Simulation summary

Task: estimate the PBEsol result for ScZrRuCu in Imm2.
Answer: crystal density 7.538 g/cm^3, mean nearest-neighbour (NN) spacing 2.781 angstrom and average distance d_avg from Cu to the 8 nearest atoms 2.782 angstrom

Q: What does r2SCAN give for Au2CdSiTe4 in I-42m?
A: The crystal density is 7.018 g/cm^3, the mean nearest-neighbour (NN) spacing is 2.642 angstrom, the a-axis length is 6.327 angstrom, the cell parameter along the c axis is 12.35 angstrom and the mean Au-site bond distance (CN = 4) is 2.727 angstrom.

Q: What does r2SCAN give for Pb3As4 in P-43m?
A: The crystal density is 7.186 g/cm^3, the mean nearest-neighbour (NN) spacing is 2.745 angstrom, the a-axis length is 5.971 angstrom and the mean Pb-site bond distance (CN = 4) is 2.745 angstrom.

Q: What does PBEsol give for In2AlGaTe4 in C2?
A: The crystal density is 5.401 g/cm^3, the mean nearest-neighbour (NN) spacing is 2.771 angstrom, the a-axis length is 11.80 angstrom, the unit-cell parameter b is 6.489 angstrom, the cell parameter along the c axis is 7.547 angstrom and the β angle of the conventional unit cell is 117.1 °.

Q: What does PBEsol give for tetragonal PbGeAs2 in I-42d?
A: The crystal density is 7.053 g/cm^3, the mean nearest-neighbour (NN) spacing is 2.570 angstrom, the a-axis length is 7.041 angstrom, the cell parameter along the c axis is 8.161 angstrom and the mean Pb-site bond distance (CN = 4) is 2.991 angstrom.

Q: What does r2SCAN give for orthorhombic LuTiGe4 in Amm2?
A: The crystal density is 7.904 g/cm^3, the mean nearest-neighbour (NN) spacing is 2.652 angstrom, the a-axis length is 3.748 angstrom, the unit-cell parameter b is 3.777 angstrom, the cell parameter along the c axis is 15.23 angstrom and the mean Ti-site bond distance (CN = 10) is 2.803 angstrom.

Q: What does HSE06 give for orthorhombic Na4CuI5 in Immm?
A: The crystal density is 4.127 g/cm^3, the mean nearest-neighbour (NN) spacing is 3.099 angstrom, the a-axis length is 4.402 angstrom, the unit-cell parameter b is 6.417 angstrom, the cell parameter along the c axis is 22.51 angstrom and the mean Cu-site bond distance (CN = 6) is 3.028 angstrom.

Q: What does r2SCAN give for Zn2Ni3Si in R-3m?
A: The crystal density is 7.756 g/cm^3, the mean nearest-neighbour (NN) spacing is 2.356 angstrom, the a-axis length is 4.854 angstrom, the cell parameter along the c axis is 10.54 angstrom and the mean Zn-site bond distance (CN = 16) is 2.772 angstrom.

Task: estimate the r2SCAN result for trigonal Sr3S2Se in P-3m1.
Answer: crystal density 3.912 g/cm^3, mean nearest-neighbour (NN) spacing 3.051 angstrom, a-axis length 4.330 angstrom, cell parameter along the c axis 10.61 angstrom and mean Sr-site bond distance (CN = 6) 3.063 angstrom

Task: estimate the r2SCAN result for Cu2ZnGeSeS3 in Cm.
Answer: crystal density 4.740 g/cm^3, mean nearest-neighbour (NN) spacing 2.292 angstrom, a-axis length 7.595 angstrom, unit-cell parameter b 7.541 angstrom, cell parameter along the c axis 6.576 angstrom and β angle of the conventional unit cell 125.0 °

Q: What does r2SCAN give for orthorhombic V4MoW3 in Fmmm?
A: The crystal density is 12.14 g/cm^3, the mean nearest-neighbour (NN) spacing is 2.628 angstrom, the a-axis length is 6.175 angstrom, the unit-cell parameter b is 8.509 angstrom, the cell parameter along the c axis is 8.864 angstrom and the average distance d_avg from Mo to the 8 nearest atoms is 2.665 angstrom.

Task: estimate the r2SCAN result for orthorhombic NaLi5TePo2 in Imm2.
Answer: crystal density 4.268 g/cm^3, mean nearest-neighbour (NN) spacing 2.864 angstrom, a-axis length 4.797 angstrom, unit-cell parameter b 14.41 angstrom, cell parameter along the c axis 6.792 angstrom and average distance d_avg from Na to the 4 nearest atoms 3.031 angstrom

Q: What does r2SCAN give for monoclinic Ga2Al2N3As in Cm?
A: The crystal density is 4.769 g/cm^3, the mean nearest-neighbour (NN) spacing is 1.983 angstrom, the a-axis length is 12.36 angstrom, the unit-cell parameter b is 3.350 angstrom, the cell parameter along the c axis is 5.819 angstrom and the β angle of the conventional unit cell is 116.2 °.

Task: estimate the HSE06 result for triclinic Zn4Sn3GeN8 in P1.
Answer: crystal density 6.446 g/cm^3, mean nearest-neighbour (NN) spacing 1.987 angstrom, a-axis length 5.390 angstrom, unit-cell parameter b 5.749 angstrom, cell parameter along the c axis 6.670 angstrom and average distance d_avg from Ge to the 4 nearest atoms 1.876 angstrom

Q: What does r2SCAN give for tetragonal Mo3Au2 in I4/mmm?
A: The crystal density is 13.78 g/cm^3, the mean nearest-neighbour (NN) spacing is 2.704 angstrom, the a-axis length is 3.345 angstrom, the cell parameter along the c axis is 14.68 angstrom and the mean Mo-site bond distance (CN = 14) is 2.939 angstrom.

Q: What does HSE06 give for tetragonal KNaCs2Se2 in P4mm?
A: The crystal density is 3.261 g/cm^3, the mean nearest-neighbour (NN) spacing is 3.111 angstrom, the a-axis length is 5.335 angstrom, the cell parameter along the c axis is 8.691 angstrom and the mean Cs-site bond distance (CN = 4) is 3.515 angstrom.

Q: What does r2SCAN give for orthorhombic Ti3Pt2PdIn2Al in Amm2?
A: The crystal density is 9.789 g/cm^3, the mean nearest-neighbour (NN) spacing is 2.639 angstrom, the a-axis length is 3.179 angstrom, the unit-cell parameter b is 12.85 angstrom, the cell parameter along the c axis is 7.446 angstrom and the mean In-site bond distance (CN = 12) is 2.951 angstrom.

Task: estimate the r2SCAN result for rhombohedral PdAlO2 in R-3m.
Answer: crystal density 6.627 g/cm^3, mean nearest-neighbour (NN) spacing 1.928 angstrom, a-axis length 2.830 angstrom, cell parameter along the c axis 17.93 angstrom and mean Al-site bond distance (CN = 6) 1.895 angstrom

Q: What does r2SCAN give for tetragonal Rh5Pt in P4/mmm?
A: The crystal density is 14.05 g/cm^3, the mean nearest-neighbour (NN) spacing is 2.677 angstrom, the a-axis length is 2.701 angstrom, the cell parameter along the c axis is 11.49 angstrom and the mean Rh-site bond distance (CN = 12) is 2.697 angstrom.

Task: estimate the r2SCAN result for monoclinic GaAl4Sb2N3 in C2.
Answer: crystal density 4.711 g/cm^3, mean nearest-neighbour (NN) spacing 2.080 angstrom, a-axis length 10.95 angstrom, unit-cell parameter b 4.689 angstrom, cell parameter along the c axis 8.319 angstrom and β angle of the conventional unit cell 130.1 °

Q: What does r2SCAN give for VRh in Pm-3m?
A: The crystal density is 9.172 g/cm^3, the mean nearest-neighbour (NN) spacing is 2.625 angstrom, the a-axis length is 3.031 angstrom and the mean Rh-site bond distance (CN = 8) is 2.625 angstrom.

Task: estimate the r2SCAN result for HfRuRhGa in F-43m.
Answer: crystal density 12.40 g/cm^3, mean nearest-neighbour (NN) spacing 2.699 angstrom, a-axis length 6.233 angstrom and mean Hf-site bond distance (CN = 8) 2.699 angstrom

Task: estimate the r2SCAN result for cubic HfNi4Pt in F-43m.
Answer: crystal density 13.44 g/cm^3, mean nearest-neighbour (NN) spacing 2.494 angstrom, a-axis length 6.699 angstrom and mean Ni-site bond distance (CN = 6) 2.368 angstrom

Task: estimate the r2SCAN+rVV10 result for SnSi2P3 in P1.
Answer: crystal density 3.288 g/cm^3, mean nearest-neighbour (NN) spacing 2.304 angstrom, a-axis length 6.310 angstrom, unit-cell parameter b 6.311 angstrom, cell parameter along the c axis 8.121 angstrom and average distance d_avg from Sn to the 3 nearest atoms 2.528 angstrom

Task: estimate the r2SCAN result for monoclinic K4PdPtS4 in Cm.
Answer: crystal density 3.910 g/cm^3, mean nearest-neighbour (NN) spacing 2.701 angstrom, a-axis length 11.57 angstrom, unit-cell parameter b 3.625 angstrom, cell parameter along the c axis 11.87 angstrom and β angle of the conventional unit cell 90.25 °

Task: estimate the r2SCAN result for CoRh3Fe2Ga2 in Fmmm.
Answer: crystal density 9.819 g/cm^3, mean nearest-neighbour (NN) spacing 2.561 angstrom, a-axis length 5.994 angstrom, unit-cell parameter b 8.309 angstrom, cell parameter along the c axis 8.405 angstrom and average distance d_avg from Co to the 8 nearest atoms 2.571 angstrom

Task: estimate the r2SCAN result for tetragonal LaGaSiN in P4/nmm.
Answer: crystal density 5.828 g/cm^3, mean nearest-neighbour (NN) spacing 2.066 angstrom, a-axis length 4.189 angstrom, cell parameter along the c axis 8.143 angstrom and mean Ga-site bond distance (CN = 4) 2.470 angstrom

Q: What does r2SCAN give for cubic Rb2MgZnF6 in Fm-3m?
A: The crystal density is 4.578 g/cm^3, the mean nearest-neighbour (NN) spacing is 2.194 angstrom, the a-axis length is 8.161 angstrom and the mean Zn-site bond distance (CN = 6) is 2.066 angstrom.

Task: estimate the r2SCAN result for orthorhombic Sn3Pb2S2Se3 in Imm2.
Answer: crystal density 6.479 g/cm^3, mean nearest-neighbour (NN) spacing 2.859 angstrom, a-axis length 4.221 angstrom, unit-cell parameter b 6.013 angstrom, cell parameter along the c axis 21.64 angstrom and average distance d_avg from Pb to the 6 nearest atoms 3.040 angstrom

Q: What does HSE06 give for monoclinic Ag3In2I5 in C2/m?
A: The crystal density is 5.764 g/cm^3, the mean nearest-neighbour (NN) spacing is 3.009 angstrom, the a-axis length is 15.00 angstrom, the unit-cell parameter b is 4.455 angstrom, the cell parameter along the c axis is 12.09 angstrom and the β angle of the conventional unit cell is 122.1 °.

Task: estimate the r2SCAN result for tetragonal YMgPt2Sb2 in P-4m2.
Answer: crystal density 9.205 g/cm^3, mean nearest-neighbour (NN) spacing 2.784 angstrom, average distance d_avg from Mg to the 4 nearest atoms 2.756 angstrom and average distance d_avg from Y to the 4 nearest atoms 2.839 angstrom

Q: What does r2SCAN give for tetragonal Ir2Co4AlGa5 in I4/mmm?
A: The crystal density is 11.14 g/cm^3, the mean nearest-neighbour (NN) spacing is 2.495 angstrom, the a-axis length is 4.121 angstrom, the cell parameter along the c axis is 17.48 angstrom, the average distance d_avg from Al to the 14 nearest atoms is 2.652 angstrom and the average distance d_avg from Ga to the 14 nearest atoms is 2.700 angstrom.